First-principles data

HSEsol gives the (11-20) surface of Hg2Zn3Te5 (R3m) (8.8 Å film) a calculated smallest direct gap of 1.872 eV.

HSE06 predicts that CdHgSeTe (11-20) (R3m) (slab thickness = 8.9 Å) has a calculated smallest direct gap of 1.595 eV.

HISS predicts that the (010) surface of La2S3 (C2/m) (12.6 Å film) has a calculated smallest direct gap of 3.661 eV. In the lab, bulk La2S3 (γ, Th3P4-defect structure, I-43d) shows an optical gap of 2.8 eV.

HSE06 gives scheelite-type lithium scandium tetrafluoride (001) (slab thickness = 7.5 Å) a calculated smallest direct gap of 8.542 eV.